We ran r²SCAN on Li5SbSe4 (Immm) and found that its V/N is 21.3 Å³/atom.
We ran r²SCAN on La<sub>3</sub>As<sub>5</sub>O<sub>12</sub> (I-43m) and found that its mean Bader charge on lanthanum atoms is 2.22 e, its mean Bader charge on arsenic atoms is 1.76 e and its mean Bader charge on oxygen atoms is -1.29 e.
We ran r²SCAN on Ni<sub>8</sub>Pt<sub>6</sub>Zn (P-1) and found that its DOS at the Fermi level is 0.89 per eV per atom.
When CaMnTe2 (P-3m1) is calculated with HSE, the calculated minimum direct band gap is 1.97 eV and the bandgap calculated with spin–orbit coupling (SOC) is 1.81 eV.